HSE06+D3 predicts that a sheet of HfSn3S4Se4 (space group Cm) (2 layers) has a calculated smallest direct gap of 1.310 eV.
AM05 predicts that Br incorporated on the S sublattice (site 2 of 2) in ordered CdS0.75Se0.25 (space group C2/m, no. 12) (1 out of 12) has a calculated gap between filled and empty levels of 0.000 eV.
r²SCAN gives Pd2Au3In2 (space group C2/m) a calculated band gap of 0.00 eV.
PET-OMat-S (machine-learned potential) predicts that a CaRhBi(100) slab (space group Pnma, no. 62) (thickness t = 10.9 Å) has a surface energy of 0.61 J/m².
GGA-PBEsol gives a neutral Au antisite on the La site (7-fold site) in La4Au2Ag3 (space group P-3m1, no. 164) (relative to the pure elements, supercell of 36 atoms) a formation energy of 0.47 eV.
HSE predicts that a neutral vacancy on the Pd sublattice (site 3 of 4) in Mg2TaPd9 (space group P4/mmm, no. 123) (24-atom supercell) has a density of states within about 0.4 eV of the Fermi level of 0.380 states/eV per atom.
GGA-PBEsol predicts that NaNbRhIn (space group F-43m, no. 216) (remark: doubtful) has a hole mass (harmonic mean over directions) of 0.348 m_e.
GGA-PBEsol predicts that Fe incorporated on the Cr sublattice (site 1 of 2) in HfNb2Cr2N5 (space group R3m, no. 160) (1 out of 8) (remark: doubtful) has a substitution energy of 0.99 eV.